Simulation summary

Sr2N2I in P-1, triclinic, Na at the Sr position, 1 in every 12 substituted
functional: BEEF-vdW
electronic DOS in a window of about ±0.4 eV centered on the Fermi energy: 0.434 states/eV per atom

Ti2Zn5Sn in Pbam, orthorhombic, Cd at the Zn position (site 3 of 3), 1 in every 20 substituted
functional: HISS
electronic DOS in a window of about ±0.4 eV centered on the Fermi energy: 0.321 states/eV per atom